Computed values

Lu₄S₅O₃ [Cm] by DFT (r2SCAN) (remark: doubtful: the cell and its end members may not have kept one structure) => LuO₂–LuS₂ mixing energy (C2/m endmembers as reference) 86.58 meV per atom